First-principles data

La$_3$AuSiS$_7$ (P6$_3$, hexagonal) by r²SCAN => single-crystal elastic constant C11 114 GPa, single-crystal elastic constant C12 40.3 GPa, single-crystal elastic constant C13 46.2 GPa, single-crystal elastic constant C33 115 GPa, single-crystal elastic constant C44 32.8 GPa
Mn$_4$Co$_3$Pt (Pmmm, orthorhombic) by r²SCAN => single-crystal elastic constant C11 289 GPa, single-crystal elastic constant C12 149 GPa, single-crystal elastic constant C13 150 GPa, single-crystal elastic constant C22 344 GPa, single-crystal elastic constant C23 91.6 GPa, single-crystal elastic constant C33 334 GPa
LaPt$_2$Ga$_5$ (Immm, orthorhombic) by r²SCAN => single-crystal elastic constant C11 160 GPa, single-crystal elastic constant C12 84.2 GPa, single-crystal elastic constant C13 58.4 GPa, single-crystal elastic constant C22 161 GPa, single-crystal elastic constant C23 88.9 GPa, single-crystal elastic constant C33 176 GPa
CaFe$_3$Al$_9$ (C2/m, monoclinic) by r²SCAN => single-crystal elastic constant C46 -5.8 GPa
Mn2FeNiN (P4/mmm) by r²SCAN => single-crystal elastic constant C11 327 GPa, single-crystal elastic constant C12 78.4 GPa, single-crystal elastic constant C13 90.8 GPa, single-crystal elastic constant C33 346 GPa, single-crystal elastic constant C44 79.4 GPa, single-crystal elastic constant C66 88.1 GPa
Ta$_2$CrPt$_9$ (P4/mmm, tetragonal) by r²SCAN => single-crystal elastic constant C11 367 GPa, single-crystal elastic constant C12 202 GPa, single-crystal elastic constant C13 200 GPa, single-crystal elastic constant C33 355 GPa, single-crystal elastic constant C44 131 GPa, single-crystal elastic constant C66 138 GPa
Nb2Si (Pnma) by r²SCAN => single-crystal elastic constant C11 344 GPa, single-crystal elastic constant C12 162 GPa, single-crystal elastic constant C13 98.6 GPa, single-crystal elastic constant C22 290 GPa, single-crystal elastic constant C23 123 GPa, single-crystal elastic constant C33 372 GPa
CaLaFeO$_4$ (I4mm, tetragonal) by r2SCAN+U => single-crystal elastic constant C11 253 GPa, single-crystal elastic constant C12 85.3 GPa, single-crystal elastic constant C13 126 GPa, single-crystal elastic constant C33 232 GPa, single-crystal elastic constant C44 82.8 GPa, single-crystal elastic constant C66 70.5 GPa
MgHf$_2$Ti (P4/mmm, tetragonal) by r²SCAN => single-crystal elastic constant C11 163 GPa, single-crystal elastic constant C12 36.9 GPa, single-crystal elastic constant C13 58.1 GPa, single-crystal elastic constant C33 108 GPa, single-crystal elastic constant C44 58.8 GPa, single-crystal elastic constant C66 25.3 GPa
PtGeS$_4$ (P2/m, monoclinic) by r2SCAN+rVV10 => single-crystal elastic constant C11 201 GPa, single-crystal elastic constant C12 46.5 GPa, single-crystal elastic constant C13 16.9 GPa, single-crystal elastic constant C22 182 GPa, single-crystal elastic constant C23 18.4 GPa, single-crystal elastic constant C33 29.0 GPa
La$_4$PtAu (P2$_1$/m, monoclinic) by r²SCAN => single-crystal elastic constant C11 59.3 GPa, single-crystal elastic constant C12 24.5 GPa, single-crystal elastic constant C13 36.5 GPa, single-crystal elastic constant C22 50.9 GPa, single-crystal elastic constant C23 25.0 GPa, single-crystal elastic constant C33 90.9 GPa
ordered Ga$_{0.25}$Al$_{0.75}$N (Pmn2$_1$, orthorhombic) by r²SCAN => single-crystal elastic constant C44 114 GPa, single-crystal elastic constant C55 115 GPa, single-crystal elastic constant C66 129 GPa